Computed values

Compound & Space group & Functional & Density of electronic states g(E) within roughly 0.2 eV on either side of the Fermi level [states/eV per atom] & Electron spin polarization in an energy window around E$_{F}$ [%] & Highest spin magnetic moment among all atomic sites [μB] \\
\hline
molybdenum manganese boride (MoMnB2) & I4_1md & DFT (PBE) & 0.469 & -0.92 & 1.899 \\
Mn$_{2}$Ni$_{5}$ & Immm & DFT (PBE) & 1.031 & -45.89 & 3.299 \\